DFT results

Task: estimate the HSE06 (partly with r2SCAN force constants) + T-matrix and Boltzmann transport result for the Zn interstitial (Zn_i) in 4H-carborundum (P6_3mc) (4H host, orientation-averaged, 1×10²⁰ defects per cm³ in charge state +2, scattering by free electrons and holes omitted) (remark: the same calculation in r2SCAN missed its lab check on dopants that give free carriers; the defect's scattering is probably a little low).
Answer: phonon heat conductivity at a temperature of 200 K 295 W/(m·K), phonon heat conductivity at a temperature of 400 K 134 W/(m·K) and phonon heat conductivity at a temperature of 600 K 92.5 W/(m·K)